{"formula": "loss of one H atom from adsorbed CH3C(O)CHCHC(CC)CC to the Ru(10-11) surface, leaving CH2C(O)CHCHC(CC)CC* and H*", "xc": "r2SCAN+rVV10//rev-vdW-DF2", "remark": "the same calculation in rev-vdW-DF2 missed its lab check; the barrier may be far too high, as the path may not begin at the reactant's lowest pose", "ETS − EIS, with the adsorbed reactant as initial state [eV]": 0.55}